[r2SCAN] Pd6AgZn5 (Immm, no. 71): mean atoms-in-molecules (AIM) basin volume for Pd = 16.6 Å3, mean atoms-in-molecules (AIM) basin volume for Ag = 15.4 Å3, mean atoms-in-molecules (AIM) basin volume for Zn = 11.3 Å3
[r2SCAN+rVV10] NaLiCa2Cl6 (R3, no. 146): mean atoms-in-molecules (AIM) basin volume for Na = 8.9 Å3, mean atoms-in-molecules (AIM) basin volume for Li = 3.8 Å3, mean atoms-in-molecules (AIM) basin volume for Ca = 13.2 Å3, mean atoms-in-molecules (AIM) basin volume for Cl = 33.7 Å3